DFT results

With GGA-PBEsol, we obtain for the (10-10) surface plane of hexagonal cobaltous sulfide (14.3 Å film) an E_surf of 0.7 J/m^2.
Calculations on the (100) surface plane of SrIrSi [P4/nmm, tetragonal] (8.2 Å film) with r²SCAN yield a calculated band gap of 0.0 eV.
Calculations on S substituting for Br (site 3 of 6) in RbGaBr6 [P1] (1 in 18) with DD-r2SCANH yield a calculated HOMO-LUMO gap of 4.100 eV, a total spin moment per cell of 1 μB and a largest atomic spin magnetic moment of 0.512 μB.
With GGA-PBEsol, we obtain for a neutral C vacancy (next to 3 C) in GeSiC3 [Cm] (50-atom cell, from the pure elements) a formation enthalpy of 2.2 eV.
Calculations on a neutral Ga(Ti) center (site 1 of 2) in Ti6GaSi [P-6m2, hexagonal] (24-atom cell) with HSE12s+SOC yield a mean density of states in a window of roughly ±0.4 eV centred on EF of 0.565 states/eV per atom.
Calculations on BiSbSi3S9 [P6_3, hexagonal] with GGA-PBEsol yield a V/N of 25 Å³/atom.
Calculations on the (110) surface plane of CsO (caesium peroxide) [Cmce, orthorhombic] (13.3 Å film) with GGA-PBEsol yield an electron affinity (EA) of 0.8 eV.
With r2SCAN+rVV10, we obtain for MoCoGa [I4mm, tetragonal] a calculated band gap of 0.0 eV.
Calculations on a two-dimensional (2D) nanosheet of AgBSe2 [P-1, triclinic] (1 layer) with N12-SX yield an electron affinity (EA) of 3.5 eV.
With r²SCAN, we obtain for TaRu3B [Pm-3m, cubic] a mean density of states in a window of roughly ±0.4 eV centred on EF of 0.282 states/eV per atom.
Calculations on SrTeO4 (strontium tellurate) [P2/c, monoclinic] with PBEsol+D3(BJ) yield an electron effective mass m* of 0.48 m₀.
Calculations on a neutral Vac(C) center (next to 6 Nb) in Nb3CrAl2C2 [P3m1, trigonal] (32-atom cell, from the pure elements) with r²SCAN yield a formation enthalpy of 2.4 eV.